Compound & Symmetry & Theory & Result \\
\hline
Na2TlIrF8 & Cmmm & r2SCAN meta-GGA & electron effective mass me* along the a direction 0.88 m0; electron effective mass along the b axis 2.2 m0; effective mass of electrons along the crystallographic c axis 13 m0 \\
MnCu6Zn & C2/m & r2SCAN meta-GGA & electric field gradient (EFG) Vzz at manganese nuclei -0.64 ×10²¹ V/m²; ηQ(Mn) 0.73; magnitude of the Mn quadrupole coupling constant 5.12 MHz; highest Mn NQR frequency 1.42 MHz; electric field gradient (EFG) Vzz at zinc nuclei 0.72 ×10²¹ V/m²; ηQ(Zn) 0.12 \\
Au3SnSb & P2_1/m & r2SCAN+rVV10 & atomic volume 24 Å³/atom \\
HfZrRhCu & Amm2 & r2SCAN meta-GGA & elastic stiffness constant C44 2.3 GPa; elastic stiffness constant C55 74.0 GPa; elastic stiffness constant C66 77.1 GPa \\
SrSiH6 & R-3m & r2SCAN meta-GGA & hole eff. mass (ab plane) 2.0 m0; mh* (∥ c) 0.82 m0 \\
Ba2Pd4AgGa3 & P-4m2 & r2SCAN meta-GGA & electric field gradient (EFG) Vzz at barium nuclei 1.65 ×10²¹ V/m²; ηQ(Ba) 0.60; magnitude of the Ba quadrupole coupling constant 9.44 MHz; highest Ba NQR frequency 5.00 MHz; electric field gradient (EFG) Vzz at silver nuclei 4.47 ×10²¹ V/m²; ηQ(Ag) 0.00 \\
Ca2MnO3(PO4) & Cm & r2SCAN+U & formation enthalpy -2.6 eV per atom \\
La3NiSi2 & Pnma & r2SCAN meta-GGA & Si 3p orbital occupancy per atom 3.0; Si 3p-band center vs. EF (occupied states) -1.87 eV \\